Within r2SCAN, La$_2$Ni$_3$Si$_2$ in C2/m is found to have an imaginary part of the interband dielectric function at 3 eV of 11 and an imaginary part of the interband dielectric function at 5 eV of 7.4.

RbCuCdO$_2$ in P2/c was studied in HSE06, where its computed band-gap energy equals 2.76 eV.